1. monoclinic W₈Ta₂Ti(0 0 1) slab (space group C2/m), 13.7 Å thick: DFT-r2SCAN mean distance to the nearest neighbour 2.686 Å, distance between the film's outermost nuclei 12.66 Å, shortest distance between two atoms 2.553 Å
2. monoclinic Ga₂In₂BAs₅ (space group Cm), neutral Inᵢ, 50-atom supercell: PBEsol+D3 (remark: doubtful) net spin moment of the cell 0.332 μB, largest spin moment on one atom 0.023 μB
3. monoclinic GaInCoY₂ (space group Cm): optPBE-vdW (remark: doubtful: it includes the strain energy of another functional's geometry) formation energy -0.44 eV/atom
4. monoclinic Si₂CGe (space group Cm), neutral v_Si (site 3 of 8), 48-atom supercell: DFT-HSE06 density of states within about 0.4 eV of the Fermi level 0.135 states/eV per atom
5. CuAl2-type iron digermanide(1 0 0) slab, 8.7 Å thick: DFT-r2SCAN density of states within about 0.2 eV of the Fermi level 0.527 states/eV per atom, spin polarisation near the Fermi level -12.81 %, largest spin moment on one atom 2.287 μB
6. Co5Ni (space group P-62m), (10-10) surface, 3.7 Å film: PET-OMat-S (machine-learned potential) surface energy 2.59 J/m2
7. orthorhombic Sn₂RuY (space group Cmcm): DFT-PBEsol density of states within about 0.2 eV of the Fermi level 0.416 states/eV per atom
8. rhombohedral ordered Hf₀.₇₅Ti₀.₂₅Se₂ (space group R3̄m), atomically thin sheet, layer number N = 1: vdW-DF3-opt1 ionization potential 5.56 eV
9. hexagonal BiPd₂(101̄0) slab (space group P6̄2m), 13.3 Å thick: DFT-HSE06 density of states within about 0.2 eV of the Fermi level 0.372 states/eV per atom
10. monoclinic AlGa₃In₂P₆ (space group Pm), Zn_Ga (site 2 of 3), 1 in every 6 substituted: DFT-r2SCAN lattice constant a 6.886 Å, lattice constant b 3.934 Å, lattice constant c 9.739 Å, mean distance from the doped site to its 4 nearest neighbours 2.387 Å, change in volume per atom -0.264 %
11. La3YGa4 (space group P4/mmm), neutral C interstitial, 32-atom cell, from the pure elements: r²SCAN+SOC (remark: doubtful: it includes the strain energy of another functional's geometry) formation energy 0.12 eV
12. orthorhombic BiAuCs₂ (space group Cmcm), Te_Bi, 1 in every 8 substituted: HLE16 (remark: doubtful) net spin moment of the cell 0.998 μB
13. hexagonal Ni₇Co (space group P6̄m2), neutral Co_Ni (site 3 of 3), 24-atom supercell, Ni-rich conditions: DFT-HSE06 (remark: doubtful: it includes the strain energy of another functional's geometry) formation energy -2.40 eV
14. Fe2CoGe (space group F-43m), Sc substituting for Fe (next to 4 Fe and 4 Ge), 1 in 16: DFT-PBEsol substitution energy 0.48 eV
15. cubic RuNbK₂O₆ (space group Fm3̄m), neutral Cᵢ, 30-atom supercell: DFT-PBEsol density of states within about 0.4 eV of the Fermi level 0.425 states/eV per atom
16. monoclinic Al₂TaTiC₄(0 1 0) slab (space group C2/m), 7.7 Å thick: DFT-PBEsol density of states within about 0.2 eV of the Fermi level 0.350 states/eV per atom
17. tetragonal PtSmSi (space group I4₁md): HISS computed band gap 0.00 eV
18. orthorhombic Al₃Ga₄ZnCa₂ (space group C222), Au_Ga (site 2 of 3), 1 in every 12 substituted: DFT-r2SCAN lattice constant a 5.982 Å, lattice constant b 5.971 Å, lattice constant c 11.00 Å, mean distance from the doped site to its 4 nearest neighbours 2.559 Å, change in volume per atom -0.475 %
19. trigonal In₃Sr₉O₂ (space group P3̄m1), neutral v_In (site 1 of 2), 28-atom supercell: DFT-r2SCAN mean outward shift of the defect site's first shell of neighbours 0.048 Å, largest shift of a host atom 0.113 Å
20. monoclinic In₂Tl₃I₅(1 0 0) slab (space group C2/m), 14.0 Å thick: DFT-PBEsol (remark: doubtful: the cells may differ in a second way, such as a distortion that only some of them made, so their differences needn't come from the stated change) surface energy 0.12 J/m2
21. monoclinic Cu₃CoMg₂O₆ (space group Pm): DFT-HSE06 largest spin moment on one atom 2.633 μB
22. rhombohedral GaRh₂Sc₄(0001) slab (space group R3̄m), 14.5 Å thick: DFT-PBEsol computed band gap 0.00 eV
23. Mg5Y3 (space group Cmmm), Zn substituting for Mg (site 3 of 3), 1 in 20: r²SCAN+SOC density of states within about 0.4 eV of the Fermi level 0.743 states/eV per atom
24. wurtzite boron nitride, Fe_B, 1 in every 36 substituted: BEEF-vdW computed gap between filled and empty levels 0.353 eV
25. tetragonal RhLaBN(0 0 1) slab (space group P4/nmm), 22.4 Å thick: MS0 (remark: doubtful: it includes the strain energy of another functional's geometry) surface energy 0.93 J/m2
26. orthorhombic ZrCa₂O₄(1 0 0) slab (space group Pbam), 14.2 Å thick: DFT-r2SCAN surface energy 1.52 J/m2
27. pyrite-type palladium pernitride, O_N, 1 in every 32 substituted: DFT-HSE06 computed gap between filled and empty levels 0.000 eV
28. orthorhombic Ni₅PdFe₄ (space group Pmmm): SevenNet-l3i5 (machine-learned potential) volume 11.7 Å³/atom
29. TiSiNbGe3 (space group C2), neutral Ge vacancy (next to 6 Ge, 2 Nb, 3 Si and 3 Ti), 36-atom cell: DFT-HSE06 density of states within about 0.4 eV of the Fermi level 0.271 states/eV per atom
30. Pt3In2 (space group P63/mmc), Pb substituting for In (site 2 of 3), 1 in 16: optB88-vdW (remark: doubtful: it includes the strain energy of another functional's geometry) substitution energy 1.30 eV
31. rhombohedral Zn₂CdBeS₄ (space group R3m), neutral Zn_Be, pure-element reservoirs, 32-atom supercell: r²SCAN+rVV10 formation energy 0.12 eV
32. trigonal Sn₄ZrS₂Se₈ (space group P3m1), P_Se (site 5 of 8), 1 in every 24 substituted: HSE06+D3(BJ) (remark: doubtful: it includes the strain energy of another functional's geometry) substitution energy 2.25 eV